gaseous AuF3⁻, doublet, anion of: gold trifluoride / ωB97X-D3(BJ) / harmonic frequency ω_1 (of 6 modes, lowest first): 117 cm⁻¹ / harmonic frequency ω_2 (of 6 modes, lowest first): 170 cm⁻¹ / harmonic frequency ω_3 (of 6 modes, lowest first): 178 cm⁻¹ / harmonic frequency ω_4 (of 6 modes, lowest first): 425 cm⁻¹ / harmonic frequency ω_5 (of 6 modes, lowest first): 511 cm⁻¹ / harmonic frequency ω_6 (of 6 modes, lowest first): 539 cm⁻¹
(0001) face of beta-Si3N4 carrying 6.0 NH2 sites and 6.0 NH sites per nm², band of the twist of NH2 bonded to two Si (mixed with the Mo-N stretch of N bonded to Mo and Si; one mode per cell) at the reacting site before the step N-MoF5* + N2H4 → N-MoF4(NHNH2)* + HF (earlier: MoF6 binds at N-H and loses F as HF; one surface proton had also moved), computational cell 1.5 nm² in area / r²SCAN+rVV10 (remark: such values missed their lab check in r2SCAN+rVV10) / harmonic wavenumber: 1151 cm⁻¹
H-saturated Si(100)-2×1 (two H per dimer, one on each Si), gain peak (mostly the umbrella of CH3 bonded to C) in the infrared difference spectrum (after less before, reacting groups only, field normal to the surface, 20 cm-1 line width) of the step Si-H* + Si(nPr)Cl3 → Si-Si(nPr)Cl2* + HCl, computational cell 1.2 nm² in area / r²SCAN+rVV10 (remark: the product may have lower forms) / harmonic wavenumber: 1393 cm⁻¹
gaseous ZnCl2⁺, doublet, cation of: zinc dichloride / ωB97X-D3(BJ) / harmonic frequency ω_1 (of 4 modes, lowest first): 67 cm⁻¹ / harmonic frequency ω_2 (of 4 modes, lowest first): 75 cm⁻¹ / harmonic frequency ω_3 (of 4 modes, lowest first): 230 cm⁻¹ / harmonic frequency ω_4 (of 4 modes, lowest first): 498 cm⁻¹
gaseous Zr(SH)⁺, triplet, cation of: (sulfanyl)zirconium / ωB97X-D3(BJ) / harmonic frequency ω_1 (of 3 modes, lowest first): 393 cm⁻¹ / harmonic frequency ω_2 (of 3 modes, lowest first): 510 cm⁻¹ / harmonic frequency ω_3 (of 3 modes, lowest first): 2621 cm⁻¹
hydroxyl-terminated α-Al2O3(0001) (15.3 μ-OH/nm²), band of the Al-O stretch of OH bonded to two Al (mixed with the motion of the slab's own bonds; one mode per cell) at the reacting site after the step O-H* + SiMe2(NMe2)2 → O-SiMe2(NMe2)* + HNMe2, computational cell 1.4 nm² in area / rev-vdW-DF2 (remark: such values missed their lab check in r2SCAN+rVV10; the product may have lower forms; less sure, as it couples to atoms that were held) / harmonic wavenumber: 644 cm⁻¹
quartz (SiO2) (No. 154), defect pair of silicon-site arsenic and interstitial oxygen, charge +1, C1 symmetry, local vibrational mode: the only one, in a phonon gap / r2SCAN (remark: its lab check passed, but had no case like this) / harmonic wavenumber: 968 cm⁻¹ / harmonic wavenumber after ¹⁶O → ¹⁸O isotopic substitution of the defect's oxygen: 952 cm⁻¹ / localized-mode frequency in the harmonic approximation with an O at 1.47 Å from the defect's O labeled as ¹⁸O rather than ¹⁶O: 939 cm⁻¹
beta-Ga2O3 (No. 12), gallium-site silicon, charge +1, at a 4-fold site of Ga, Cs symmetry, local vibrational mode: the highest of 4, mainly a stretch of O-Si / PBEsol at r²SCAN's lattice (remark: its lab check passed, but had no case like this) / harmonic wavenumber: 868 cm⁻¹